Calculated properties

rocksalt hafnium nitride(001) surface (#225), 20.4 Å film / AM05 / electron work function 1.95 eV; vs measured: HfN (Fm-3m): work function 3.7 eV
CoFe$_2$Ni (#123) / DFT (PBEsol) / cell parameter a 2.868 angstrom / cell length c 5.348 angstrom / volumetric mass density 8.655 g/cm³ / mean nearest-neighbor separation 2.428 angstrom / min. internuclear distance 2.426 angstrom